Calculated properties

Formula, Symmetry, Theory, N(EF) [per eV per atom]
Ir4La4Ge3, C2/c, DFT (r2SCAN), 0.31
Zn2CoY3, Pnma, DFT (r2SCAN), 0.57
Ga4Mg, Imma, DFT (r2SCAN), 0.37
Rh5Sc2B2P, P4/mbm, DFT (r2SCAN), 0.26
ytterbium trialuminide, Pm-3m, DFT (r2SCAN), 0.46
Mg3IrGa, Pmmn, DFT (r2SCAN), 0.45
Pd3LaGe2, C2/m, DFT (r2SCAN), 0.44
Ni2ZrB2, Cmc21, DFT (r2SCAN), 0.58
TlCuAmSe3, Cmcm, r2SCAN+rVV10, 0.48
Sb3Te, Cmcm, r2SCAN+rVV10, 0.48
Ag3Pt9B5, P-62m, DFT (r2SCAN), 0.22
HfRh7As2, I4/mmm, DFT (r2SCAN), 0.65